Computed values

[vdW-DF] Hf3SnS4Se4 in P3m1, point defect Br(S) (site 2 of 4), substituted fraction x = 1/12 (remark: doubtful: the moment doesn't fit the electron count, so bands are partly filled on this k-mesh): calculated max. energy gap near EF = 0.469 eV, calculated energy gap between occupied and unoccupied states = 0.000 eV
[DFT (r2SCAN)] AlSnO3 in P-31m: orientationally averaged effective hole mass (harmonic average) = 0.537 m₀
[DFT-PBEsol] Ag2HgSiS3Se in Cm, point defect Al(Si), substituted fraction x = 1/4: calculated max. energy gap near EF = 0.429 eV, calculated energy gap between occupied and unoccupied states = 0.000 eV
[r2SCAN+SOC] DyIr2Si2 in I4/mmm: magnetic moment per atom = 0.9 μB/atom
[MVS] Ta4Co5 in I4/mmm, (100) surface, 8.0 Å film: density of electronic states g(E) within roughly 0.2 eV on either side of the Fermi level = 0.905 states/eV per atom
[HISS+SOC] Ta2Ru in I4/mmm, (001) slab, 19.3 Å thick film: density of electronic states g(E) within roughly 0.2 eV on either side of the Fermi level = 0.636 states/eV per atom
[DFT-PBEsol] MgLa3Ag4 in P4/mmm, neutral point defect V(Ag) (13-fold site), 32-atom supercell, referenced to the pure elements (remark: doubtful: the cell's symmetry or starting geometry may have kept it from a lower structure): E_f = 0.9 eV
[HSE06+D3] Al2Se5 in C2/m: mean atomic volume = 26 Å³/atom
[HSE06+D3(BJ)] NiSe2 in P-3m1, sheet, 3 layers (remark: doubtful: this k-mesh is coarse for a metal): work function Φ = 5.1 eV
[HSEsol] MnAu2Ag in I-4m2, (100) slab, 6.0 Å thick film: calculated energy gap = 0.0 eV
[PET-MAD-S 1.6 (machine-learned potential)] CaAu3Sn3 in P21/m, (010) surface, 4.7 Å film: specific surface energy = 0.6 J m⁻²
[DFT (r2SCAN)] CsH2I in Pmmn, point defect S(I), substituted fraction x = 1/8: substitutional energy = 2.6 eV
[r2SCAN+rVV10] Ti5MnPt6 in Immm, (001) slab, 11.8 Å thick film (remark: doubtful): work function Φ = 4.5 eV
[BEEF-vdW] Ni6InAl in P4/mmm: magnetic moment per atom = 0.2 μB/atom
[r2SCAN+SOC] Sc6PTe3Se2 in C2/m: density of electronic states g(E) within roughly 0.4 eV on either side of the Fermi level = 0.454 states/eV per atom
[rev-vdW-DF2] PtGe2, (110) film, about 11 Å thick, with Pd for the outermost Pt: work function Φ = 4.7 eV
[DFT-PBEsol] SrCaRhGa in R3m, (11-20) slab, 4.3 Å thick film (remark: doubtful): density of electronic states g(E) within roughly 0.2 eV on either side of the Fermi level = 0.538 states/eV per atom
[r2SCAN+D3(BJ)] antimony(III) sulfide in P-1, point defect Pb(Sb) (site 3 of 4), substituted fraction x = 1/16 (remark: doubtful: the cells may differ in a second way, such as a distortion that only some of them made, so their differences needn't come from the stated change): change in average atomic volume = -4.153 %
[MN15-L] Sr2ScAgTe4 in P2/m: electron effective mass m* = 0.44 m₀
[DFT (r2SCAN)] TlCdSb in Pnma, (010) slab, 4.9 Å thick film: VBM depth below vacuum = 4.0 eV
[DFT-PBEsol] RbErO2 in R-3m: maximum spin magnetic moment on a single atom = 2.858 μB
[DFT (r2SCAN)] Pd3S in Cmcm, point defect Te(S), 12.5% Te-doped: lattice constant a = 7.460 Å, lattice parameter b = 5.419 Å, c = 6.372 Å, mean dopant–neighbour distance over the 6 closest atoms = 2.529 Å, change in average atomic volume = 2.019 %
[r2SCAN0] Mg2HfGeO6 in R3: calculated energy gap = 7.1 eV
[DFT (r2SCAN)] Mg2AgInS4 in Cm, neutral point defect V(Mg) (site 2 of 2), supercell of 32 atoms: average outward breathing displacement of the defect's nearest neighbours = 0.020 Å, max. displacement of host atoms = 0.250 Å